Computed values

formula & space group & functional & colour CIELAB (L*) & colour CIELAB (a*) & colour CIELAB (b*) & colour CIELAB (C*) \\
\hline
monoclinic Y$_{2}$NiIr & P2$_{1}$/m & r2SCAN & 81 & 0.00 & 2 & 2 \\
monoclinic Y$_{5}$SnTe$_{5}$ & C2/m & r2SCAN+rVV10 & 61 & 0.00 & -4 & 4 \\
Sc5Ru6Sb & Immm & r2SCAN & 72 & -1 & 0.00 & 1 \\
Th3Al2 & P4/mbm & r2SCAN & 86 & 0.00 & -2 & 2 \\
La2Ir4AlGe3 & P-4m2 & r2SCAN & 74 & -2 & 2 & 3 \\
orthorhombic Mg$_{3}$Rh$_{2}$Ga$_{9}$ & Immm & r2SCAN & 82 & 1 & 1 & 1 \\
tetragonal ordered Mg$_{0.5}$Zn$_{0.5}$Al & I$\bar{4}$m2 & r2SCAN & 94 & -1 & 0.00 & 1 \\
tetragonal Ca$_{2}$Pd$_{4}$AuSb$_{3}$ & P$\bar{4}$m2 & r2SCAN & 76 & 3 & 10 & 11 \\
orthorhombic CaZnSb$_{2}$ & Pnma & r2SCAN+rVV10 & 69 & 5 & -13 & 14 \\
orthorhombic MgInBi & Pnma & r2SCAN+rVV10 & 82 & 2 & 2 & 2 \\
tetragonal Ni$_{6}$RhPt & P4/mmm & r2SCAN & 87 & -1 & 0.00 & 1 \\
Ca2ZnGa & P4/mmm & r2SCAN & 78 & 6 & -7 & 9 \\
tetragonal CaMgIn$_{6}$ & P4/mmm & r2SCAN & 94 & 1 & 2 & 2 \\
cubic Ti$_{3}$PdN & Pm$\bar{3}$m & r2SCAN & 78 & -6 & 6 & 8 \\
orthorhombic Sc$_{3}$Pd$_{4}$Zn$_{4}$ & Immm & r2SCAN & 83 & 0.00 & 10 & 10 \\
hexagonal RuSn$_{6}$Bi$_{2}$ & P$\bar{6}$2m & r2SCAN+rVV10 & 84 & 1 & -1 & 2 \\